We ran r2SCAN+U+rVV10 on Fe2CrI8 [Cm] and found that its net spin moment is 0.00 μB per atom.

When ZrCo2B2 [I4/mmm] is calculated with r2SCAN, the CIELAB lightness L* is 80, the a* (CIELAB colour) is 0.00, the CIE b* is 10 and the C*ab is 10.

We ran r2SCAN on Ti2CoAs [P21/m] and found that its volume is 14.8 Å³/atom.

When V3Ru4Cu [R-3m] is calculated with r2SCAN, the nearest-neighbour bond length d(V–Ru) is 2.46 Å and the nearest-neighbour bond length d(Ru–Cu) is 2.61 Å.